First-principles data

[r2SCAN+rVV10] C8H16CuN8Ni [P-1, triclinic]: principal component of the electric field gradient at the copper site = -8.47 ×10²¹ V/m², (V_xx − V_yy)/V_zz at the Cu site = 0.13, absolute value of eQV_zz/h at the copper nucleus = 45.0 MHz, highest-frequency Cu NQR line = 22.6 MHz, principal component of the electric field gradient at the nickel site = -4.41 ×10²¹ V/m², (V_xx − V_yy)/V_zz at the Ni site = 0.12
[r2SCAN+rVV10] Cs3Ce2YS6 [C2/m, monoclinic]: m_e* along b = 0.62 m0, m_e* at 8° from a = 0.63 m0, m_e* at 8° from the ab-plane normal = 0.66 m0
[r2SCAN meta-GGA] Er12Re5C15 [P-62m, hexagonal]: average net Bader charge per Er atom = 1.75 e, average net Bader charge per Re atom = 0.25 e, average net Bader charge per C atom = -1.48 e
[r2SCAN meta-GGA] Ni2ZnSi [P4/mmm, tetragonal]: density of states at the Fermi level = 0.36 per eV per atom
[r2SCAN meta-GGA] NiCuSn2 [P21/m]: absolute value of eQV_zz/h at the copper nucleus = 21.1 MHz, highest-frequency Cu NQR line = 11.0 MHz
[r2SCAN+rVV10 shifted to the HSE06 gap] NaPbLaBr6 [P-31c, trigonal]: long-wavelength index of refraction = 1.94, high-frequency dielectric constant = 3.77, n(589 nm) = 2.00, optical birefringence (λ → ∞) = 0.024, optical birefringence at 589 nm = 0.024, reciprocal dispersive power = 20
[r2SCAN meta-GGA] Hf2NiIr3Si4 [P-4m2, tetragonal]: electron occupation of the 3p subshell per silicon atom = 2.9, Si 3p-band center vs. E_F (occupied states) = -4.59 eV
[r2SCAN meta-GGA] SrIn2Ga [Amm2, orthorhombic]: closest Ga–Ga contact distance = 2.81 Å, minimum In–Ga interatomic distance = 2.86 Å, closest In–In contact distance = 2.98 Å, minimum Sr–In interatomic distance = 3.29 Å, minimum Sr–Ga interatomic distance = 3.35 Å
[r2SCAN meta-GGA] Pd6SiSb2 [P-62m, hexagonal]: electron occupation of the 5p subshell per antimony atom = 3.3, Sb 5p-band center vs. E_F (occupied states) = -4.53 eV
[r2SCAN meta-GGA] SrNiIO6 [C2, monoclinic]: Ni local moment = 0.86 μ_B
[r2SCAN meta-GGA] Sc4SnAsSe2 [P2/m, monoclinic]: ρλ along the worst axis = 23.9 ×10⁻¹⁶ Ω m²
[r2SCAN meta-GGA] Ba5Ta2O9Cl2 [P63/mmc]: electron effective mass m_n* (density of states) = 0.78 m0, effective density of states in the conduction band at room temperature = 1.7e+19 cm⁻³, energy of the next conduction band above the lowest one = 0.00 eV, hole eff. mass = 3.3 m0, hole density-of-states effective mass = 3.7 m0, effective density of states at the valence band edge at room temperature = 1.8e+20 cm⁻³
[HSE06 hybrid DFT] Rb2LiTiCl6 [C2/m, monoclinic]: highest Ti on-site moment magnitude within atom-centered spheres = 0.81 μ_B
[r2SCAN+rVV10] AuGe4Te5 [I4/mmm, tetragonal]: average net Bader charge per Au atom = -0.20 e, average net Bader charge per Ge atom = 0.39 e, average net Bader charge per Te atom = -0.28 e
[r2SCAN meta-GGA] La2RhIrP2O2 [P-4m2, tetragonal]: λ at the reflectance dip = 420 nm, reflectance at the local minimum of the reflection spectrum = 31 %
[r2SCAN meta-GGA] Ca2PdCu2 [Immm, orthorhombic]: Im ε_inter at ħω = 3 eV = 9.0, Im ε_inter at ħω = 5 eV = 4.3